Within r2SCAN, Ba2HfF8 (Cm) is found to have a pressure derivative of the band gap of 42.9 meV/GPa, a calculated ∂E$_g$/∂(ln V) of -2.01 eV, a calculated derivative of the smallest direct gap with respect to ln V of -2.01 eV and a bulk modulus B of 46.9 GPa.